Calculations on Ba$_3$Al$_2$P$_4$ (space group #62) with r²SCAN, without spin-orbit coupling, at 300 K yield an electron DOS mass of 1.03 m0 and a density of states effective mass of holes m$_{dh}$ of 1.96 m0.
Calculations on a (1 0 0)-oriented surface of HgGeTe (space group #62) with r²SCAN+rVV10 yield an E$_{vac}$ − E$_{VBM}$ of 4.40 eV.
With hybrid DFT (HSE06), we obtain for Cu$_2$CdIn$_2$Se$_5$ (space group #8) a calculated min. direct gap of 0.61 eV and a calculated band gap including spin-orbit coupling of 0.57 eV.
With DFT (r2SCAN), we obtain for V$_6$GeSi (space group #200) a theoretical density of 6.48 g/cm³, a formation energy with respect to competing phases of -1 meV/atom, an E$_{coh}$ per atom of 5.02 eV per atom and a N(E$_F$) of 1.13 per eV per atom.